amorphous Ga2O3, Ga atom (neighbours O at 1.82, 1.84 and 1.87 Å; H at 1.53 Å; nearest metal Ga at 3.05 Å; 1.53 Å from the defect) at an O vacancy holding one H (charge -1; as H on metal; the missing O was bonded to 3 Ga; nearest metals Ga at 1.9 Å, Ga at 1.9 Å, Ga at 2.0 Å, Ga at 2.6 Å and Ga at 3.2 Å) | LAK on r2SCAN geometries (remark: such values missed their lab check; a learned potential made the glass; metals trap two of the electrons) | ⁷¹Ga NMR quadrupolar coupling parameter C_Q: -23.3 MHz | quadrupolar asymmetry: 0.49
C2H5 adsorbed on Ru(0001) precovered with 1.3 dmbd per nm², 1.59 nm² cell, dmbd: 2,3-dimethylbutadiene | RPBE//rev-vdW-DF2 (remark: the same calculation in rev-vdW-DF2 missed its lab check on clean surfaces) | E_f (vs. CH₄(g), H₂(g)): 1.82 eV
bare GaN(10-10), ordered monolayer of the thiol C10H5F17S (R-SH → RS* + H*, R = 1H,1H,2H,2H-perfluorodecyl, H* on a surface anion), 3.04 molecules per nm², 1 per cell | BEEF-vdW on rev-vdW-DF2 geometries (remark: not checked against measurements) | monolayer formation energy per molecule from the uncoated substrate and the vapor (negative values favorable): -3.39 eV
SiO₂ on polar GaN surfaces, interstitial H (charge +1; 3.4 Å into the amorphous SiO2 from the interface at the N face (000-1) of GaN; nearest its centre are H at 0.0 Å, O at 1.0 Å and Si at 2.3 Å) in a stack | PBEsol on HSE06 geometries (remark: atoms' shifts narrowly missed their lab check; one small model of the interface) | defect-induced Si 2p BE shift in the initial-state approximation (one atom, 3.8 Å from the defect center): 0.53 eV | defect-induced O 1s BE shift in the initial-state approximation (one atom, 3.8 Å from the defect center): 0.51 eV
tungsten carbide [P6̄m2], Sn_W defect | r2SCAN (remark: not checked against measurements) | defect formation energy of dissolved Sn, chemical potentials fixed by bulk Sn and bulk W: 5.91 eV
free-standing ZrO₂ slab (parent phase: polar orthorhombic Pca21, orientation: (001), cation layers: 6), polar axis c, 1×2 cell, with 2 × (OH⁻ added on the positive face and H⁺ added on the negative face), doped with 1 N for O and 1 F for O per 53 Å² cell, dopants in the middle layers | r2SCAN+rVV10 (remark: not checked against measurements; sensitive to the arrangement of H; the k-mesh can miss a band edge) | ionization potential (IP) on the positive-polarization side: 6.20 eV | ionization potential of the negatively polarized surface: 5.42 eV | χ (P⁺ surface): 2.70 eV | χ (P⁻ surface): 1.92 eV | calculated bandgap (counting any surface states): 3.5 eV
near-interface O vacancy complexed with 2 F atoms at GeO₂/Ge(001), 0.4 Å from interface 1 on the amorphous GeO₂ side | r2SCAN (remark: one site in one model; shallow levels aren't counted) | equilibrium charge state for any Fermi level position in the Ge gap: 0.00 e
interstitially incorporated Rh in amorphous La₂Si₂O₇, defect charge -1, energetically preferred site of each cell, arithmetic mean over cells | r2SCAN (remark: a learned potential made the glass) | QB(Rh): -0.34 e | N↑ − N↓: 0.0 Bohr magnetons
Cl at the Σ19 (331)[1-10] symmetric tilt grain boundary in fcc Cu, 0.9 solute atoms per nm² | r2SCAN (remark: this method missed its lab check) | segregation energy at the most stable site, relative to the most stable site in bulk Cu (negative = bound): -1.02 eV
SiCl adsorbed on Ru/Si-terminated CsCl-type RuSi(110) precovered with 6.2 P per nm², 0.97 nm² cell | RPBE//rev-vdW-DF2 (remark: the same calculation in rev-vdW-DF2 missed its lab check on clean surfaces) | energy of formation from SiH₄(g), HCl(g) and H₂(g): -0.38 eV | change in adsorption energy relative to the clean surface (positive = weaker binding): 0.68 eV
CF* → C* + F* on Ir(100) | r2SCAN+rVV10//rev-vdW-DF2 (remark: the same calculation in rev-vdW-DF2 missed its lab check) | transition-state energy relative to the adsorbed reactant: 1.40 eV
gas-phase ligand-exchange reaction AlH₂(C₂H₅) + SiH₄ → AlH₃ + SiH₃CH₂CH₃ | ωB97X-D3(BJ) | length of the reacting Al–C bond in the first reactant: 1.95 angstrom | Mayer bond order of the reacting Al-C bond in the first reactant: 1.03 | Hirshfeld charge of Al in the first reactant: 0.51 e | Si–H bond length (reacting bond, second reactant): 1.48 angstrom | BO_Mayer(Si–H) of the reacting bond in reactant 2: 0.96 | silicon partial charge in reactant 2 (Hirshfeld scheme): 0.29 e